First-principles data

## a-SiO₂ (4.1 OH/nm²), reaction O-[C6H15Si]* + Ru(EtCp)2 → O-Ru(EtCp)* + [C6H15Si]EtCp (Ru(EtCp)2 = bis(ethylcyclopentadienyl)ruthenium) at a full inhibitor layer of (tert-butyl)(dimethylamino)dimethylsilane (bound by SiMe2(tBu)(NMe2) + H* → SiC6H15* + C2H7N; 2.1 per nm²), less one molecule per cell,, 1.45 nm² cell
optB88-vdW//r2SCAN+rVV10 results
remark: not checked against measurements; from a constrained structure, not a true saddle; one patch of a glass that a learned potential made; the slab has a lower form
transition-state energy (relative to the separated reactants): 3.81 eV
activation barrier (from the adsorbed state): 5.06 eV

## adsorbate-free amorphous HfO₂, reaction Mo(CO)6 → MoC6O6* (in which its C bonds to the surface's O), 1.19 nm² cell, gas at 10 Pa
transition-state theory on ωB97M-V//r2SCAN+rVV10 results
remark: r2SCAN+rVV10 missed its lab check on sticking probabilities; one patch of a glass that a learned potential made
log10 of the rate constant of the reaction from the adsorbed state in s⁻¹ (250 °C): 6.7

## bare ruthenium(101̄0), reaction MoCl5 → MoCl4* + Cl*, 0.92 nm² cell
RPBE//r2SCAN+rVV10 results
remark: not checked against measurements; its electronic state is in doubt; r2SCAN+rVV10's magnetism here may be an artefact
reaction energy (from the separated reactants to the adsorbed products): -5.05 eV

## a-InGaZnO₄ (6.9 OH/nm²), reaction O-H* + RuO4 → O-RuO3(OH)*, 1.16 nm² cell
HSE06-D3(BJ)//r2SCAN+rVV10 results
remark: not checked against measurements; its electronic state is in doubt; one patch of a glass that a learned potential made; the slab has a lower form
reaction energy (from the separated reactants to the adsorbed products): 0.35 eV

## clean (100)-oriented TiN surface, reaction [C6H6N]* + ZrCl4 → Cl* + [C6H6N]ZrCl3 at a full inhibitor layer of aniline (bound by aniline → C6H6N* + ½ H2; 4.5 per nm²), less one molecule per cell,, 1.78 nm² cell, gas at 10 Pa
transition-state theory on r2SCAN+rVV10 results
remark: not checked against measurements; from a constrained structure, not a true saddle; its electronic state is in doubt; the top is only an upper limit; the top may be a constrained point on the way into the layer; with estimated vibrations
log10 of the prefactor of the reaction from the adsorbed state in s⁻¹ (250 °C): 13.1

## amorphous Si3N4 with 4.3 NH2 and 4.3 NH per nm², reaction N-H* + Ru(EtCp)2 → N-Ru(EtCp)* + EtCpH (Ru(EtCp)2 = bis(ethylcyclopentadienyl)ruthenium) at a full inhibitor layer of phenol (bound by phenol → C6H5O* + H*; 1.7 per nm²), less one molecule per cell,, 1.16 nm² cell, gas at 10 Pa
transition-state theory on optB88-vdW//r2SCAN+rVV10 results
remark: not checked against measurements; its edge-sharing tetrahedra may be unusually reactive; one patch of a glass that a learned potential made; the slab has a lower form; with estimated vibrations
Arrhenius activation energy of desorption of the gaseous product (250 °C): 1.43 eV
log10 of the rate constant of desorption of the gaseous product in s⁻¹ (250 °C): 4.6

## Si(100)-(2×1), with one NH2 and one H on each dimer, and every NH2 on the same side of the row versus amorphous SiO2 with 4.1 OH per nm², initial uptake of bis(cyclopentadienyl)ruthenium with no inhibitor, precursor at 10 Pa
transition-state theory on optB88-vdW//r2SCAN+rVV10 (no better than guessing on published processes) results
remark: r2SCAN+rVV10 missed its lab check on sticking probabilities; first steps on ideal surfaces, not a film's selectivity; one patch of a glass that a learned potential made; the slab has a lower form; this approach missed its lab check on selectivity; uptake on nitrided Si may be too high
log10 of the uptake rate on nitrided Si over that on SiO2 (150 °C): -4.9
log10 of the uptake rate on nitrided Si over that on SiO2 (250 °C): -4.6
log10 of the uptake rate on nitrided Si over that on SiO2 (350 °C): -4.4

## bare copper(111), reaction [C2H2N3]* + Ru(tmm)(CO)3 → [C2H2N3]Ru(tmm)(CO)2* + CO (Ru(tmm)(CO)3 = tricarbonyl(trimethylenemethane)ruthenium) at a full inhibitor layer of 1,2,4-triazole (bound by triazole → C2H2N3* + ½ H2; 5.4 per nm²), less one molecule per cell,, 1.48 nm² cell
optB88-vdW//r2SCAN+rVV10 results
remark: not checked against measurements; a spectator ligand has slipped on or left its metal; an unconfirmed saddle; its electronic state is in doubt; the top may be a constrained point on the way into the layer
transition-state energy (relative to the separated reactants): 0.72 eV
activation barrier (from the adsorbed state): 1.43 eV

## (2×1)-O/W(110) with 1/2 ML of O at 3-fold sites, tricarbonyl(trimethylenemethane)ruthenium adsorbed on a full inhibitor layer of aniline (bound by aniline → C6H6N* + ½ H2; 3.5 per nm²), 1.70 nm² cell
r2SCAN+rVV10 results
remark: not checked against measurements
molecular adsorption energy (negative if bound): -0.47 eV

## bare molybdenum(110), reaction MoCl5 → MoCl4* + Cl* at a full inhibitor layer of (dimethylamino)dimethyl(3,3,3-trifluoropropyl)silane (bound by SiMe2(C2H4CF3)(NMe2) → SiC7H15NF3* + ½ H2; 2.0 per nm²), less one molecule per cell,, 1.54 nm² cell
r2SCAN+rVV10 results
remark: not checked against measurements; other bonds change too
reaction energy (from the separated reactants to the adsorbed products): -7.72 eV